Simulation summary

Task: estimate the r2SCAN+rVV10 result for Sc4SbS3 (space group P6_3/mmc, hexagonal).
Answer: computed band-gap energy 0.00 eV

Task: estimate the Boltzmann equation in r2SCAN, with Al's mass set to 69.7 result for Al2SnTe (space group I-42d) (temperature: 300, mass of: Al, mass: 69.7).
Answer: Tr(κph)/3 at T = 300 K from the phonon Boltzmann equation at the r2SCAN level, with one atomic species assigned a different mass 11.93 W m⁻¹ K⁻¹, largest principal value of the r2SCAN BTE lattice thermal conductivity tensor at 300 K with the mass of one element artificially altered 12.36 W m⁻¹ K⁻¹, lattice thermal conductivity along the least conductive direction at 300 K (BTE, r2SCAN, one element's atomic mass modified) 11.06 W m⁻¹ K⁻¹, lattice thermal conductivity anisotropy κ_max/κ_min at 300 K with one element's mass changed (BTE, r2SCAN) 1.12, isotopically pure average lattice thermal conductivity at 300 K (r2SCAN, BTE, one element's mass changed) 12.15 W m⁻¹ K⁻¹ and mean phonon Γ/ω at 300 K (r2SCAN BTE, atomic mass of one species altered) 0.79 %